crystal & symmetry & case & functional & result \\
\hline
PbSb$_2$O$_6$ & P$\bar{3}$1m & n-type carriers & r²SCAN + SOC & Seebeck coefficient at 600 K (doping 1e+18 per cm³) -473 μV/K; Seebeck coefficient at 600 K (doping 1e+19 per cm³) -279 μV/K; Seebeck coefficient at 600 K (doping 1e+20 per cm³) -112 μV/K \\
AgTi$_3$S$_6$ & P$\bar{3}$1c & - & DFT (r2SCAN) & highest phonon energy 52 meV \\
Sr2Cu2S3 & C2/m & - & HSE06 + SOC & undoped carriers of each sign (900 K) 1.2e+15 per cm³ \\
scacchite (MnCl$_2$) & R$\bar{3}$m & at T = 300 K & r²SCAN+U+rVV10 & median speed (heat carriers along the best direction) 2.2 km/s; median lifetime (heat carriers along the best direction) 4.6 ps \\
La3CuSnS7 & P63 & - & DFT (r2SCAN) & elastic constant (C11) 108 GPa; elastic constant (C12) 34.5 GPa; elastic constant (C13) 47.9 GPa; elastic constant (C33) 59.5 GPa; elastic constant (C44) 32.9 GPa \\
wolframite-type ScTaO$_4$ & P2/c & at T = 300 K & DFT (r2SCAN) & frequency below which heat is carried (50%) 71 cm-1; frequency below which heat is carried (90%) 256 cm-1 \\
Rb$_2$KInF$_6$ & Fm$\bar{3}$m & n-type carriers & HSE06 + SOC & Seebeck coefficient at 900 K (doping 1e+18 per cm³) -558 μV/K; Seebeck coefficient at 900 K (doping 1e+19 per cm³) -360 μV/K; Seebeck coefficient at 900 K (doping 1e+20 per cm³) -175 μV/K \\
PbZrS$_3$ & Pnma & holes & HSE06 + SOC & Seebeck coefficient at 600 K (doping 1e+18 per cm³) 625 μV/K; Seebeck coefficient at 600 K (doping 1e+19 per cm³) 427 μV/K; Seebeck coefficient at 600 K (doping 1e+20 per cm³) 235 μV/K; Seebeck coefficient at 600 K (doping 1e+21 per cm³) 75 μV/K \\